With r²SCAN+rVV10, we obtain for the reaction SiH3(NSi2H6) → SiH2(NSi2H6)* + H* at a full inhibitor layer of (dimethylamino)trimethylsilane (bound by SiMe3(NMe2) → SiC5H14N* + ½ H2; 2.0 per nm²) on clean (110) surface of tungsten (in-plane cell area 1.48 nm²) (remark: the inhibitors move aside, over an unknown barrier) a Bader charge of the reacting W atom at the transition state of 0.22 e, a Bader charge of the reacting Si atom at the transition state of 1.50 e and a Bader charge of the reacting H atom at the transition state of -0.45 e.
Calculations on the reaction NH3(g) → NH2* + H* (dissociative adsorption; NH2 goes to the Ga atom and H to the N atom) at two bonded surface atoms (bare Ga and bare N) on bare GaN(11-20) (in-plane supercell area 1.14 nm²) with transition-state theory on HSE06-D3(BJ)//r²SCAN+rVV10 (remark: r2SCAN+rVV10 missed its lab check on barriers) yield a log10 of the rate of crossing the barrier in s⁻¹ (from the gas at 1 Torr, per free site, 700 °C) of 4.3, a log10 of the rate of crossing the barrier in s⁻¹ (from the gas at 1 Torr, per free site, 900 °C) of 4.0, a log10 of the rate of crossing the barrier in s⁻¹ (from the gas at 1 Torr, per free site, 1100 °C) of 3.9, a log10 of the rate constant of crossing the barrier in s⁻¹ (from the adsorbed state, 700 °C) of 6.7, a log10 of the rate constant of crossing the barrier in s⁻¹ (from the adsorbed state, 900 °C) of 7.9 and a log10 of the rate constant of crossing the barrier in s⁻¹ (from the adsorbed state, 1100 °C) of 8.7.